Calculated properties

## SiGe3C4 (Cm)
SCAN results
remark: doubtful: it includes the strain energy of another functional's geometry
alloy formation enthalpy from the P63mc parent compounds SiC and GeC: 11.19 meV atom⁻¹

## monoclinic Si2GeC3 (Cm, #8)
PET-OMat-S (machine-learned potential) results
alloy formation enthalpy from the P63mc parent compounds SiC and GeC: 6.538 meV atom⁻¹

## monoclinic ordered Si0.5Ge0.5C (Cm, #8)
HSE results
remark: doubtful: it includes the strain energy of another functional's geometry
alloy formation enthalpy from the P63mc parent compounds SiC and GeC: 6.971 meV atom⁻¹